Simulation summary

According to r2SCAN+rVV10, an inhibitor layer of pentanenitrile (bound by BuCN + H* → C5H10N*) on a-HfO₂ slab with 6.7 surface OH per nm² (1.19 nm² periodic slab, molecular surface concentration 0.8 nm⁻²) (remark: one patch of a glass that a learned potential made; this layer may not form) has a fraction of the surface shadowed by the molecules' van der Waals spheres of 0.29, a largest opening diameter of 6.9 Å and a ⟨z_top⟩ of the adsorbed molecules relative to the surface of 3.4 Å.

According to DFT-r2SCAN, the 81 O atoms in amorphous ternary oxide containing indium and zinc in a mole ratio of 1 to 3 (melt-quench model no. 1, without defects) (remark: such values missed their lab check; a learned potential made the glass) has an average absolute nuclear quadrupole coupling constant C_Q of ¹⁷O across all sites of 2.58 MHz, a mean abs(C_Q) of ¹⁷O (7 sites, O–metal CN = 3) of 3.75 MHz and a mean abs(C_Q) of ¹⁷O (73 sites, O–metal CN = 4) of 2.48 MHz.

At the ωB97M-V//ωB97X-D3(BJ) level, the gas-phase dissociative ionization e⁻ + AlMe(PH3) → AlMe⁺ + PH3 + 2 e⁻ (remark: not checked against measurements) shows a 0 K thermochemical threshold energy of 7.82 eV.

At the DFT-r2SCAN level, a Zn atom (neighbours O at 1.87, 1.91 and 1.92 Å; H at 1.76 Å; nearest metal Zn at 2.81 Å; 1.76 Å from the defect) at interstitial H (charge 0; as H on metal; nearest metals Zn at 1.7 Å, Zn at 1.8 Å, Ga at 2.6 Å, Ga at 3.3 Å and Zn at 3.3 Å) in a-InGaZnO₄ (low density, 5.53 g/cc) (remark: a learned potential made the glass; this form is never the stable one in HSE06) shows an atomic s spin population ρ_s in the PAW sphere of -0.008 electrons, an atomic p spin population (PAW sphere) of 0.007 electrons and a n_d↑ − n_d↓ in the atom's PAW sphere of 0.055 electrons.

According to a collision-limit estimate on r2SCAN-D4//PBE0-D3(BJ), the gas-phase reaction Ga(OH)3 → Ga(OH)2 + OH (remark: not checked against measurements) has a log10 of an upper bound on the high-pressure rate constant in s⁻¹ at 200 °C of -26.4, a log10 of an upper bound on the high-pressure rate constant in s⁻¹ at 300 °C of -18.6 and a log10 of an upper bound on the high-pressure rate constant in s⁻¹ at 400 °C of -13.2.

At the harmonic transition-state theory on RPBE//rev-vdW-DF2 level, the reaction of adsorbed cyclo[C(C)CHCHCHCH] with adsorbed O to adsorbed cyclo[C(C)CCHCHCH] and OH on Ir(211) (remark: the barrier may be too low, as DFT didn't follow the whole path) shows a log10(k_f/s⁻¹) at 200 °C, per site at unit coverages of -2.9, a log10(k_f/s⁻¹) at 300 °C, per site at unit coverages of -0.1, a log10(k_f/s⁻¹) at 400 °C, per site at unit coverages of 1.8 and a log10(k_rev/s⁻¹) at 300 °C, per site at unit coverages of 2.1.

At the RPBE-D3//r2SCAN+rVV10 level, clean p(2×2) Si(100) with tilted (buckled) surface dimers and adsorbed HCOOH (intact molecule, surface coverage 0.85 nm^-2) (remark: the same calculation in r2SCAN+rVV10 missed its lab check; at best metastable, as a reacted form is lower in r2SCAN+rVV10) shows a binding energy to the surface (negative if bound) of -1.08 eV.

According to DFT-r2SCAN, cleavage through a sheet of Hf on Al sites in the (111) plane of Al (space group Fm3̄m, cubic) (3.63 Hf atoms/nm² (1 per 4 primitive surface cells), charge-neutral supercell, cleaved between atomic layers 2.30 Å apart) has an unrelaxed separation energy at an opening displacement of 2.2 Å of 1.902 J/m2 and a rigid separation energy in the large-separation limit of 2.125 J/m2.

At the ωB97M-V//ωB97X-D3(BJ) level, the gas-phase ion-pair formation e⁻ + EtPO3H2 → CH3CHP(O)(OH)2⁺ (rearranged) + H⁻ + e⁻ (parent molecule: ethylphosphonic acid) (remark: not checked against measurements) shows a 0 K thermochemical threshold energy of 9.74 eV.

At the DFT-PBEsol level, the band of the N-H stretch of weakly hydrogen-bonded NH bonded to three Al (2 modes per cell) at the reacting site before the step N-H* + HfCl4 → N-HfCl3* + HCl on saturated AlN(101̄0) with one Al–NH₂ bond per topmost Al and one N–H bond per topmost N (slab model with a cell area of 0.9 nm²) (remark: not checked against measurements; rough, from few k-points) shows a sum of the two in-plane components of the infrared intensity per cell of 560 km/mol.

According to r2SCAN-D4//ωB97X-D3(BJ), the gas-phase dissociation GeH3(tBu) → GeH3 + tBu (remark: not checked against measurements) has a bond dissociation energy D_0 of 2.63 eV.

At the r2SCAN+rVV10 level, a surface Mo atom (bonded to 10 Mo, and to Hf and I of the adsorbate; level with the adsorbate-free surface's top heavy atom; one of 4 alike) beside intact adsorbed HfI4 on bare Mo(110) (coverage 0.89 per nm²) (remark: partly dissociated, with a bond stretched by over 18%) shows a minimum Mo–Mo bond length of 2.67 Å, a longest Mo–Mo bond length of 3.20 Å, a Mo–Hf(ads) bond length of 2.73 Å and a Mo–I(ads) bond length of 2.88 Å.

At the transition-state theory on rev-vdW-DF2 on r2SCAN+rVV10 geometries level, one Cl2 molecule in glassy SiO₂ of low density (remark: not checked against measurements; the glass is a bond-switching model; may hold only below about 10^3 Pa; uncertain by an order of magnitude or more; a real film may be far more permeable) shows a log10 permeability in mol/(m s Pa) at 25 °C (dilute-gas limit, median of 5 cells) of -15.7.

At the B3LYP-D4/C-PCM level, the aqueous cleavage of the Ga-O bond of Ga(OH)2(H2O)-OSn(OH)3 (a cluster model of an oxide of In, Ga, Zn or Sn, such as IGZO or ITO) by F⁻ (3 additional explicit waters, etchant concentration 1 mol/L, via initial coordination of the entering group to the metal) (remark: this method missed its lab check; the metal has fewer neighbors than in many solids, so may react far more easily than its film; the metal may hold too few waters; ωB97M-V's barriers on metals are below measured ones; forms with a further bridge, which can be much lower, were left out) shows an increase in Gibbs energy at 25 °C across the pair of points setting the barrier in ωB97M-V of 18.0 kJ/mol.

At the r2SCAN+rVV10 level, the reaction Si-O + H2O → Si-OH + H-O of one molecule with one Si-O bond in fluorinated silicate glass (SiOF) containing 7 at.% F (Si₃₆F₈O₆₈ cell) (one 1.63 Å bond screened for low saddle-point and product energies, nearest neighbours 4 O for the attacked Si and 2 Si for the leaving O, whose bond angle is 123°) (remark: barely checked against measurements; the glass is a bond-switching model; probably about 0.2 eV too low, to judge by coupled cluster on molecules) shows a relative TS energy ΔE_TS (w.r.t. the gas-phase reactant and guest-free glass) of 0.47 eV and a transition-state energy above the molecule's lowest state beside the bond of 0.89 eV.

At the scalar-relativistic r2SCAN level, a free pair of neutral phosphorus and antimony atoms (lowest-lying state found, unrestricted orbitals) shows a difference between the numbers of majority- and minority-spin electrons at 0.25 Å of 0.00, a difference between the numbers of majority- and minority-spin electrons at 0.3 Å of 0.00, a difference between the numbers of majority- and minority-spin electrons at 0.35 Å of 0.00, a difference between the numbers of majority- and minority-spin electrons at 0.45 Å of 2, a difference between the numbers of majority- and minority-spin electrons at 0.5 Å of 2 and a difference between the numbers of majority- and minority-spin electrons at 0.6 Å of 0.00.

According to scalar-relativistic LDA, a free pair of neutral carbon and titanium atoms (lowest-lying state found, unrestricted orbitals) (remark: unlike r2SCAN's) has a difference between the numbers of majority- and minority-spin electrons at 0.4 Å of 2, a difference between the numbers of majority- and minority-spin electrons at 0.45 Å of 2, a difference between the numbers of majority- and minority-spin electrons at 0.5 Å of 2 and a difference between the numbers of majority- and minority-spin electrons at 0.9 Å of 0.00.

According to DD-RSH-CAM, W on Al's site in ScAl7N8 (space group Cm) (an ordered alloy, on the 2a site with 4 N neighbours at a mean 1.91 Å) has a ZPL energy for electron capture by the +2 charge state of 3.14 eV, a Franck–Condon relaxation energy on electron trapping by the +2 charge state of 0.79 eV, a mean phonon energy of the q → q − 1 electron-capture transition with q = +2 of 91 meV, a lower limit on the Huang–Rhys factor for electron capture by a center of charge +2 of 8.6, a classical electron capture barrier ΔE_b (initial charge +2) of 1.76 eV and a PL peak position for radiative electron capture by the +2 charge state of 2.36 eV.

At the r2SCAN+rVV10 level, the removal of one surface atom as GeCl(g) on HCl adsorbed on clean Ge(100)-p(2×2) with tilted dimers, 3.1 molecules nm⁻² (in-plane supercell area: 1.28 nm2) (remark: not checked against measurements; an upper bound) shows a minimum removal energy over the sites sampled, any ligands coming from the surface of 5.08 eV.

According to DFT-PBEsol, wurtzite GaN with 16.7% Y on the cation sublattice (stress-free, Ga₄₀Y₈N₄₈ SQS supercell, one configuration) (remark: not checked against measurements) has a basal-plane static dielectric constant at fixed strain of 11.22 and a static dielectric constant parallel to c at constant strain, ε_∥^S of 13.28.

According to harmonic transition-state theory on RPBE//rev-vdW-DF2, the reaction H2* → 2 H* on Ru(0001) precovered with 1.3 PhEt per nm² (1.59 nm² cell, PhEt: ethylbenzene) has a 200 °C forward rate constant, log10(k/s⁻¹) of 11.6, a 300 °C forward rate constant, log10(k/s⁻¹) of 12.0, a 400 °C forward rate constant, log10(k/s⁻¹) of 12.2, a log10(k_rev/s⁻¹) at 300 °C, per site at unit coverages of 7.3 and a log₁₀ of the reaction probability per gas-surface collision at 300 °C, without blocking by the layer of -0.5.

At the DFT-r2SCAN level, an In atom (bonded to 5 O; 3.20 Å from the defect) at an O vacancy holding one H (charge -1; as H on metal; the missing O was bonded to 3 In; nearest metals In at 2.1 Å, In at 2.4 Å, In at 2.5 Å, In at 3.2 Å and In at 3.6 Å) in amorphous In2O3 (remark: such values missed their lab check, which had only other elements; a learned potential made the glass; it may ionize in a larger cell; metals trap two of the electrons, and in HSE06 such forms are almost never as stable as charge +1; includes a lasting rearrangement of the glass; the sign means little, as η is near 1) shows a ¹¹⁵In quadrupolar coupling constant C_Q of 324 MHz and an EFG asymmetry parameter η of 0.91.

At the rev-vdW-DF2 on r2SCAN+rVV10 geometries level, one Sn atom on free-standing pristine monolayer 1T-HfS2 (remark: not checked against measurements; assumes that the spin changes freely) shows a ΔE‡ for passage through the sheet, relative to the landing site of 4.20 eV.

According to DFT-r2SCAN, RuAl (space group Pm-3m) has a Bader charge of Ru (on the site beside 8 Al and 6 Ru) of -2.04 e and a Bader charge of Al (on the site beside 8 Ru and 6 Al) of 2.04 e.

According to rev-vdW-DF2, monolayer HfSe2 on a polar monolayer of CuInP2Se6 (√3×√3 on 1×1 cells, rotated by 30°, the polar layer strained to fit, the polar layer's dipole towards HfSe2, which lies on its side with the Cu) (remark: not checked against measurements) has a vacuum-aligned VBM of HfSe₂ (vacuum taken below the polar layer) of -5.883 eV, a conduction-band offset (CBO) of HfSe₂ with respect to the polar layer of -0.435 eV and a conduction band edge E_c of HfSe₂ with respect to the vacuum level beneath the polar layer of -5.396 eV.

According to DFT-PBEsol, vacancy-assisted diffusion of substitutional Mg on Ga sites in monoclinic Ga₂O₃ (path: the lowest for long-range travel along one line, charge -4) (remark: the pair may not be bound; not checked against measurements) has an E_m of 1.91 eV.

At the DFT-r2SCAN level, an O atom (bonded to 2 In, 1 Ga and 1 Zn; 2.61 Å from the defect) at an O vacancy holding two H (charge 0; as two H on metals; the missing O was bonded to 2 In, 1 Ga and 1 Zn; nearest metals Ga at 2.0 Å, In at 2.4 Å, Zn at 2.4 Å, In at 2.5 Å and In at 3.2 Å) in amorphous oxide with a metal composition of In:Ga:Zn = 4:1:1 (remark: not checked against measurements; a learned potential made the glass; with the core hole its sign may differ) shows an initial-state O 1s core-level shift (CLS) from the mean O binding energy in the defect-free film of 0.62 eV and an initial-state O 1s core-level binding energy shift relative to the same atom in the defect-free structure of 0.06 eV.

At the B2GP-PLYP-D3(BJ)//ωB97X-D3(BJ) level, the I-loss channel forming Mg(OH)⁻ in DEA to gaseous MgI(OH) (remark: not checked against measurements) shows a 0 K thermochemical threshold energy of 2.38 eV.

According to r2SCAN+rVV10, cobalt cluster (n = 3) on a bare MgO(100) substrate (most stable isomer not lying flat on the surface) has a shortest Co-Co distance in the cluster of 2.19 Å, a closest contact with a surface O atom of 1.88 Å, a Σq_Bader over the cluster atoms of -0.24 e, a net Hirshfeld spin moment of the cluster of 5.2 Bohr magnetons and a cluster–support adhesion energy, E_adh (gas-phase cluster fixed in the adsorbed geometry as reference, positive for binding) of 2.71 eV.

According to rev-vdW-DF2 on r2SCAN+rVV10 geometries, the reaction Si-N + NH3 → Si-NH2 + H-N of one molecule with one Si-N bond in vitreous Si₄O₅N₂ (3 typical bonds, averaged) (remark: barely checked against measurements; a learned potential made the glass; probably about 0.2 eV too low, to judge by coupled cluster on molecules; at some sites the attacked bond doesn't fully break; at some sites a higher saddle may lie on the way; at some sites it includes the molecule's move from another atom, where it may react more easily) has a transition-state energy above the molecule's lowest state beside the bond of 2.05 eV.

At the r2SCAN+rVV10 level, Ga,F-codoped t-ZrO₂ (P42/nmc) with 6.25% Ga on the cation sublattice and 3.12% F on the anion sublattice (stress-free, Zr₃₀Ga₂O₆₂F₂ SQS supercell, one configuration) shows a mass density ρ of 6.027 g/cm^3 and an effective polar-mode frequency of 225 cm⁻¹.

At the r2SCAN+rVV10//rev-vdW-DF2 level, an adsorbed layer of C₂H₅ on Al-terminated Al₃Ta(110) (periodic surface cell of 1.4 square nanometres) (remark: not checked against measurements; may be far too high, as forms that rebuild the surface were set aside) shows a ΔE_f per adsorbate at 8.6 nm^-2 vs. CH₄(g) and H₂(g), mean of 1.82 eV.